Calculated properties

* AgPS3 in C2/m, (110) surface, 5.7 Å film: GGA-PBE calculated Eg^dir 1.570 eV
* InAlN2 in R-3m: PET-OMAD-S (machine-learned potential) atomic volume 10.4 Å^3/atom
* Na4BrF3 in Pm-3m: GGA-PBE enthalpy of formation -2.25 eV/atom
* InGa7As7Se in P1, far pair: LDA (remark: doubtful: it includes the strain energy of another functional's geometry) pair interaction energy E_int (negative values indicate attraction) 0.117 eV
* Li4SrN2 in I41/amd: WC frequency of the lowest Γ-point optical mode (negative values denote imaginary frequencies) 72.22 1/cm
* theta-aluminum oxide, (100) face, 5.8 Å film: PW91 electron affinity χ 3.02 eV; vs experiment: Al2O3 (phase not stated): electron affinity = 1 eV
* In2Ga3P5 in Cm, (010) face, 4.0 Å film: r²SCAN ionisation energy 5.74 eV
* ScInN2 in C2/m: PET-MAD-S 1.6 (machine-learned potential) GH 118.5 GPa, polycrystalline Young's modulus (Hill) 295.3 GPa, νH 0.246, longitudinal wave velocity of the polycrystalline aggregate 7.338 km s⁻¹, aggregate shear-wave velocity VS 4.261 km s⁻¹, Debye temperature from elastic wave velocities 615.9 K
* potarite (PdHg) in P4/mmm, In_Hg, 1 in 16: r²SCAN average DOS within approximately ±0.4 eV of the Fermi level 0.307 states/eV per atom
* brannerite-type thorium titanate, (010) face, 3.8 Å film: r²SCAN ⟨dNN⟩ 1.858 Å, film thickness t from the outermost nuclear positions 2.899 Å, minimum interatomic distance 1.787 Å
* Sb8Te3Se2S7 in Pm: PET-MAD-S 1.6+D3(BJ) (machine-learned potential) atomic volume 27.7 Å^3/atom
* GaInO3 in R3c: GGA-PBE effective mass of electrons 0.16 m_0
* B3As2Sb in Imm2, (100) surface, 5.2 Å film: LDA γ_surf 1.65 J/m²
* BiSbSeTe2 in R3m: PBE+D3(BJ) calculated HOMO-LUMO gap 0.172 eV
* zinc sulphide (ZnS) in Cm, neutral Vac_Zn (site 1 of 5), 30-atom cell: GGA-PBEsol (remark: doubtful) total spin moment per cell 0.120 μB, maximum spin magnetic moment on a single atom 0.025 μB
* InGaSc3AlN6 in Cm: PET-OMat-S (machine-learned potential) (remark: doubtful: the cell and its end members may not have kept one structure) excess enthalpy over a mechanical mixture of Cm InGaAl4N6 and Cm InGaSc4N6 55.72 meV atom⁻¹